1. BaMnO2 (Pnma): r²SCAN+U mean Bader atomic volume of barium 24.8 Å^3, mean Bader atomic volume of manganese 13.1 Å^3, mean Bader atomic volume of oxygen 15.4 Å^3
2. Zr₁₂InSn₃ (P4/mmm): r2SCAN mean Bader atomic volume of zirconium 19.7 Å^3, mean Bader atomic volume of indium 28.7 Å^3, mean Bader atomic volume of tin 30.4 Å^3